Simulation summary

bare Mo(110) vs. amorphous Si3N4 (4.3 nm⁻² NH2, 4.3 nm⁻² NH), initial uptake of Mo(CO)6 after the inhibitor butylamine (100 Pa; a full layer wherever it stays), precursor at 10 Pa
functional: transition-state theory on optB88-vdW//r²SCAN+rVV10 (no better than guessing on published processes)
remark: r2SCAN+rVV10 missed its lab check on sticking probabilities; first steps on ideal surfaces, not a film's selectivity; one patch of a glass that a learned potential made; the slab has a lower form; this approach missed its lab check on selectivity; uptake on Si3N4 may be too low
orders of magnitude by which uptake on Mo(110) is faster than on Si3N4 at 150 °C: -37.6